Calculated properties

- Ia-3 In₂O₃ with 4.8×10²⁰ Ti atoms/cm³ occupying 1.56% of the In positions, charge-neutral periodic doping, site bonded to 6 oxygen atoms, cell fixed to the undoped r2SCAN lattice, dopant site symmetry 2, no spin-orbit interaction: DFT (r2SCAN) (remark: not checked against measurements; another form is close in energy, and other methods may prefer it) free electrons per dopant 1
- InGaZnO₄ in the R3m structure with 11.1% As occupancy of the Zn positions (dopant density 1.4×10²¹ cm⁻³), crystal with Ga and Zn in separate layers, ordered array of neutral dopants, lattice fixed at undoped r2SCAN, site symmetry 1, no SOC: DFT (r2SCAN) (remark: not checked against measurements; another form is close in energy, and other methods may prefer it; one dopant per cell can't show mixed charge states) free electrons per dopant 1
- Cl-doped cubic SrTiO₃ (Pm-3m) with 2.08% of the O sites substituted (1.0×10²¹ cm⁻³), neutral dopants in a periodic supercell, undoped r2SCAN lattice parameters, without SOC: HSE06 on r²SCAN geometries (remark: not checked against measurements; forms that distort the whole host were lower) free electrons per dopant 1
- GaAlAs₂:Si (P-4m2, 12.5% of Al sites, [Si] = 1.4×10²¹ cm⁻³), long-range-ordered alloy, regularly spaced neutral dopants, constrained to the pristine r2SCAN cell, no SO coupling: DFT (r2SCAN) (remark: not checked against measurements) free electrons per dopant 1
- Hf-substituted α-Ga₂O₃ (R-3c, 1.56% Hf on the Ga site, 6.5×10²⁰ cm⁻³), neutral dopants in a periodic supercell, undoped r2SCAN lattice parameters, without SOC: TASK on r²SCAN geometries (remark: not checked against measurements) free electrons per dopant 1
- heavily sulfur-doped InN (P63mc, 6.25% of the nitrogen replaced, 2.0×10²¹ dopant atoms/cm³), neutral dopants in a periodic supercell, undoped r2SCAN lattice parameters, without SOC: HSE06 on r²SCAN geometries (remark: not checked against measurements) free electrons per dopant 1, calculated bandgap of the undoped material 0.668 eV
- bulk InSb (F-43m) in which 6.25% of the antimony sites are occupied by sulfur (impurity density 9.0×10²⁰ cm⁻³), ordered doping with neutral centers, lattice parameters constrained to undoped r2SCAN+rVV10 values, excluding spin-orbit coupling: HSE06 on r²SCAN geometries (remark: not checked against measurements) free electrons per dopant 1, calculated bandgap of the undoped material 0.315 eV
- bulk GaP (F-43m) in which 3.12% of the phosphorus sites are occupied by tellurium (impurity density 7.7×10²⁰ cm⁻³), neutral dopants in a periodic supercell, undoped r2SCAN lattice parameters, without SOC: HSE06 on r²SCAN geometries (remark: not checked against measurements) free electrons per dopant 1, calculated bandgap of the undoped material 2.262 eV